Calculations on a Pb dopant on a Fe site in Cs4KLiFe2F12 (R-3m) (1-in-4 replacement) with r2SCAN+rVV10 (remark: doubtful: it includes the strain energy of another functional's geometry) yield an energy of substitution of 2.72 eV.
Calculations on an I dopant on a Te site (site 1 of 7) in ordered WS0.25Te1.75 (P3m1) (1-in-28 replacement) with rVV10 (remark: doubtful) yield an energy of substitution of 0.49 eV.